DFT results

At the HSE06 + transition-state theory with a kT/h prefactor level, a Si dangling bond back-bonded to three C atoms near the SiO2/4H-SiC(1-100) interface (0.2 Å into the 4H-SiC from interface 1, total charge 0, reaction: Si• + HF → Si-F + H) (remark: one path at one site in one model; the released atom ends up bonded, not free; a higher saddle may be missing; not checked against measurements) shows a log₁₀ of the forward reaction rate (s⁻¹) including zero-point energy at 125 °C of 2.0 and a log₁₀ of the forward reaction rate (s⁻¹) including zero-point energy at 400 °C of 6.7. At the HISS + transition-state theory with a kT/h prefactor level, an O monovacancy close to the am-SiO2/beta-Ga2O3(-201) heterointerface (5.1 Å into the amorphous SiO2 from interface 1, total charge 0, reaction: Si-Si + HF → Si-F + H-Si) (remark: one path at one site in one model; an end point may not be fully relaxed; not checked against measurements) shows a log₁₀ of the forward reaction rate (s⁻¹) including zero-point energy at 125 °C of -5.2, a log₁₀ of the forward reaction rate (s⁻¹) including zero-point energy at 400 °C of 2.4, a base-10 logarithm of the reverse rate constant (s⁻¹) including zero-point energy at 125 °C of -27.3 and a base-10 logarithm of the reverse rate constant (s⁻¹) including zero-point energy at 400 °C of -10.6. According to r²SCAN+rVV10 + transition-state theory with a kT/h prefactor, a regular Si-O bond near the interface of nitrided SiO2 on Si0.75Ge0.25(110) strained to Si (0.0 Å into the amorphous SiO2 from interface 1, total charge 0, reaction: among the atoms of Si-O + H2, a step that breaks H-H and forms Si-H and O-H) (remark: one path at one site in one model; a more direct path may be much lower; not checked against measurements) has a log₁₀ of the forward reaction rate (s⁻¹) including zero-point energy at 125 °C of -9.3, a log₁₀ of the forward reaction rate (s⁻¹) including zero-point energy at 400 °C of 0.0, a base-10 logarithm of the reverse rate constant (s⁻¹) including zero-point energy at 125 °C of 7.7 and a base-10 logarithm of the reverse rate constant (s⁻¹) including zero-point energy at 400 °C of 10.1. According to RPBE + transition-state theory with a kT/h prefactor, an O3≡Si• dangling bond near the SiO2/Si(110) interface (4.3 Å into the amorphous SiO2 from interface 2, total charge 0, reaction: Si-H + HF → Si-F + H2) (remark: one path at one site in one model; the reactants have a lower arrangement; not checked against measurements) has a log₁₀ of the forward reaction rate (s⁻¹) including zero-point energy at 125 °C of -0.5 and a log₁₀ of the forward reaction rate (s⁻¹) including zero-point energy at 400 °C of 5.2. At the HISS + transition-state theory with a kT/h prefactor level, near-interface V_O, SiO2 on the polar faces of GaN (2.8 Å into the amorphous SiO2 from interface 2, the N face, (000-1), of GaN against SiO2, total charge 0, reaction: Si-Si + H2 → Si-H + H-Si) (remark: one path at one site in one model; not checked against measurements) shows a log₁₀ of the forward reaction rate (s⁻¹) including zero-point energy at 125 °C of -1.5, a log₁₀ of the forward reaction rate (s⁻¹) including zero-point energy at 400 °C of 4.6, a base-10 logarithm of the reverse rate constant (s⁻¹) including zero-point energy at 125 °C of -27.2 and a base-10 logarithm of the reverse rate constant (s⁻¹) including zero-point energy at 400 °C of -10.6. According to r²SCAN+rVV10 + transition-state theory with a kT/h prefactor, an In dangling bond (backed by two P and one O) near the interface of Al2O3 on In-terminated InP(001) (0.5 Å into the InP from interface 1, the upper cation-terminated (001) face of InP against Al2O3, total charge 0, reaction: In• + HCl → In-Cl + H) (remark: one path at one site in one model; the released atom ends up bonded, not free; a higher saddle may be missing; not checked against measurements) has a log₁₀ of the forward reaction rate (s⁻¹) including zero-point energy at 125 °C of 5.6 and a log₁₀ of the forward reaction rate (s⁻¹) including zero-point energy at 400 °C of 8.8. According to r²SCAN + transition-state theory with a kT/h prefactor, V_O defect in the interface region of a-Al2O3 on a-SiO2 (1.2 Å into the amorphous Al2O3 from interface 2, total charge +1, reaction: H in the O vacancy → the vacancy + H on a nearby anion) (remark: one path at one site in one model; may include a change elsewhere in the stack; more than one step, with one saddle converged; not checked against measurements) has a log₁₀ of the forward reaction rate (s⁻¹) including zero-point energy at 125 °C of -19.4, a log₁₀ of the forward reaction rate (s⁻¹) including zero-point energy at 400 °C of -6.0, a base-10 logarithm of the reverse rate constant (s⁻¹) including zero-point energy at 125 °C of -0.3 and a base-10 logarithm of the reverse rate constant (s⁻¹) including zero-point energy at 400 °C of 5.3. According to RPBE + transition-state theory with a kT/h prefactor, an O dangling bond (backed by one Si) near the interface of amorphous SiO2 on monolayer MoS2 (1.1 Å into the amorphous SiO2 from interface 2, total charge 0, reaction: O-H + H′2 → O-H′ + HH′) (remark: one path at one site in one model; the same calculation in HSE06 missed its lab check) has a log₁₀ of the forward reaction rate (s⁻¹) including zero-point energy at 125 °C of -25.4, a log₁₀ of the forward reaction rate (s⁻¹) including zero-point energy at 400 °C of -9.5, a base-10 logarithm of the reverse rate constant (s⁻¹) including zero-point energy at 125 °C of -24.7 and a base-10 logarithm of the reverse rate constant (s⁻¹) including zero-point energy at 400 °C of -9.1. At the r²SCAN+rVV10 + transition-state theory with a kT/h prefactor level, a normal Hf–O bond near the HfO2/Ge interface on the (001) face (1.8 Å into the amorphous HfO2 from interface 1, the upper (001) face of Ge against HfO2, total charge 0, reaction: among the atoms of Hf-O + HF, a step that breaks O-Hf, O-Hf, O-Hf, O-Hf, Hf-O and O-H and forms O-Hf and O-H) (remark: one path at one site in one model; a more direct path may be much lower; not checked against measurements) shows a log₁₀ of the forward reaction rate (s⁻¹) including zero-point energy at 125 °C of -10.4, a log₁₀ of the forward reaction rate (s⁻¹) including zero-point energy at 400 °C of -0.6, a base-10 logarithm of the reverse rate constant (s⁻¹) including zero-point energy at 125 °C of -17.7 and a base-10 logarithm of the reverse rate constant (s⁻¹) including zero-point energy at 400 °C of -5.0. At the r²SCAN + transition-state theory with a kT/h prefactor level, Si dangling bond with two N and one O back bonds near the Si(001)/Si4O5N2 interface (1.9 Å into the amorphous Si4O5N2 from interface 1, total charge 0, reaction: Si-F + H2O → Si-OH + HF) (remark: one path at one site in one model; not checked against measurements) shows a log₁₀ of the forward reaction rate (s⁻¹) including zero-point energy at 125 °C of -10.8, a log₁₀ of the forward reaction rate (s⁻¹) including zero-point energy at 400 °C of -0.9, a base-10 logarithm of the reverse rate constant (s⁻¹) including zero-point energy at 125 °C of -7.4 and a base-10 logarithm of the reverse rate constant (s⁻¹) including zero-point energy at 400 °C of 1.1.